Calculated properties

r²SCAN+rVV10 with HSE06 band edges gives Cl on O's site in Li2C6H4O8S2·2H2O in P-1 (site 2i at 0.11 0.86 0.65, in equilibrium with the phases into which the crystal would decompose) a formation energy at the VBM for charge state +1 of 0.32 eV, a formation energy at the VBM for charge state 0 of 2.40 eV and a formation energy at the VBM for charge state -1 of 5.27 eV.
r²SCAN predicts that the (110) surface of Ru2Ge3 in Pbcn (ending in Ge over Ge and Ge) has a WF of 4.60 eV.